Calculated properties

Crystal  Case  Theory  Remark  Result
Si(100)-(2×1) with the dangling bond of every dimer atom saturated by one Cl  surface Si atom (bonded to 3 Si, and to F of the adsorbate; 3.3 Å below the adsorbate-free surface's top heavy atom) beside reacted ClF3 (split into Cl (on Si) and 3 × F (on Si)), adsorbate coverage of 0.85 per nm²  HSE06 ΔSCF on r2SCAN+rVV10 geometries  other products may be lower  Si 2p3/2 BE (vs. E_vac of the adsorbate-free surface, one-point calibration to experiment) 106.09 eV; XPS chemical shift of Si 2p3/2 from the substrate component 1.02 eV
α-quartz SiO2(10-10) with 7.6 vicinal silanols per nm²  Si atom (in C3H9Si; bonded to 3 C, and to O of the surface) of the adsorbed product of the step O-H* + SiMe3(NMe2) → O-SiMe3* + HNMe2, adsorbate coverage of 0.76 per nm²  HSE06 ΔSCF on r2SCAN+rVV10 geometries  its lab check passed, but had no case like this; the product may have lower forms  Si 2p3/2 BE (vs. E_vac of the adsorbate-free surface, one-point calibration to experiment) 106.58 eV; XPS chemical shift of Si 2p3/2 from the substrate component -2.25 eV
clean NiSi(010) (Pnma setting, b the shortest axis)  surface Si atom (bonded to 4 Ni and Si, and to Cl of the adsorbate; 0.1 Å above the adsorbate-free surface's top heavy atom) beside reacted SiCl4 (split into Cl3Si (on Ni and Si) and Cl (on Si)), adsorbate coverage of 0.89 per nm²  RPBE ΔSCF on r2SCAN+rVV10 geometries  its lab check passed, but had no case like this; the thin slab distorts; the surface is metastable, as it has a lower form; other products may be lower  Fermi-referenced Si 2p3/2 XPS binding energy calibrated to a single measured peak 99.89 eV; XPS chemical shift of Si 2p3/2 from the substrate component 0.22 eV